DFT results

| Formula | System | Method | Remark | BDE(0 K) [eV] |
|---|---|---|---|---|
| the gas-phase dissociation TaEtCl → TaCl + C2H5 | - | r2SCAN-D4//ωB97X-D3(BJ) | not checked against measurements; a ground state's spin is unsure | 3.34 |
| bond scission in a free C₂HF₃ molecule to form CF₂ and CHF | parent molecule: trifluoroethylene | CCSD(T)//ωB97X-D3(BJ) | not checked against measurements | 4.53 |
| the gas-phase dissociation RhF6 → RhF5 + F | - | PBE0-D3(BJ)//ωB97X-D3(BJ) | not checked against measurements | 1.93 |
| reaction PHBr₂(g) → PBr₂(g) + H(g) | - | CCSD(T)//ωB97X-D3(BJ) | not checked against measurements | 3.06 |
| the gas-phase dissociation InHEt2 → InEt2 + H | - | PBE0-D3(BJ)//ωB97X-D3(BJ) | not checked against measurements | 2.84 |
| bond scission in a free MoBr(CO)₃ molecule to form MoBr(CO)₂ and CO | - | r2SCAN-D4//ωB97X-D3(BJ) | not checked against measurements; a ground state's spin is unsure | 2.16 |
| the gas-phase dissociation HNEtMe → CH3NHCHCH3 + H | parent molecule: ethylmethylamine | r2SCAN-D4//ωB97X-D3(BJ) | not checked against measurements | 3.61 |
| the gas-phase dissociation GeMeCl3 → GeMeCl2 + Cl | - | PBE0-D3(BJ)//ωB97X-D3(BJ) | not checked against measurements | 3.97 |
| the gas-phase dissociation [InBr3]2 → InBr3 + InBr3 | - | PBE0-D3(BJ)//ωB97X-D3(BJ) | not checked against measurements | 1.18 |
| bond scission in a free TaCl(NH₂) molecule to form TaCl and NH₂ | - | r2SCAN-D4//ωB97X-D3(BJ) | not checked against measurements; a ground state's spin is unsure | 4.79 |
| the gas-phase dissociation Al(O)Me → AlO + CH3 | - | r2SCAN-D4//ωB97X-D3(BJ) | not checked against measurements | 2.86 |
| the gas-phase dissociation TeCl(NHMe) → TeCl + NHMe | - | B2GP-PLYP-D3(BJ)//ωB97X-D3(BJ) | not checked against measurements | 2.18 |
| the gas-phase dissociation MoCp(allyl) → Mo(allyl) + Cp | - | PBE0-D3(BJ)//ωB97X-D3(BJ) | not checked against measurements; a ground state's spin is unsure | 4.10 |
| the gas-phase dissociation BH3(py) → BH2(py) + H | py: pyridine | PBE0-D3(BJ)//ωB97X-D3(BJ) | not checked against measurements | 2.84 |
| gas-phase dissociation Zn(OiPr) → Zn + OiPr | - | B2GP-PLYP-D3(BJ)//ωB97X-D3(BJ) | not checked against measurements | 1.34 |
| gas-phase dissociation CF2=CFCH=CH2 → CH2CCFCF2 + H | parent molecule: 1,1,2-trifluoro-1,3-butadiene | r2SCAN-D4//ωB97X-D3(BJ) | not checked against measurements | 4.21 |